Computed values

Formula	Space group	Method	Remark	Result
Al2 As1 Ga2 Sb3	No. 156	DFT-LDA	-	shear modulus (Hill average) 32.17 GPa; Young's modulus (Hill average) 81.74 GPa; elastic constant C11 106.4 GPa; elastic constant C12 41.64 GPa; elastic constant C13 28.38 GPa; elastic constant C33 125.0 GPa
C1 Ga1 Y3	No. 221	DFT (r2SCAN)	doubtful: differences from other cells or methods may come from unequal k-meshes, smearings or other settings; without LO-TO splitting	highest zone-center phonon 355 cm⁻¹